Simulation summary

With r²SCAN+rVV10, we obtain for a neutral Pb vacancy in rhombohedral Pb4Se5Sn [R-3m, No. 166] (at the Pb-rich extreme) an energy of formation of 1.2 eV.

Calculations on L12 ScGa3 [Pm-3m] with LDA yield a ΔEf of -0.6 eV/atom.

With HSE06, we obtain for tetragonal silicon monoselenide [I41/amd, No. 141] a calculated smallest direct band-gap energy Eg,dir of 1.66 eV, a calculated band gap with SOC of 1.65 eV, a crystallographic density Dx of 2.79 g/cm³ and a formation energy ΔEcp relative to the most competing phases of 71 meV per atom.

With r2SCAN, we obtain for orthorhombic lead metaantimonate [Pnma, No. 62] (nonmagnetic calculation) a crystallographic density Dx of 7.59 g/cm³ and a cohesive energy of 4.28 eV/atom.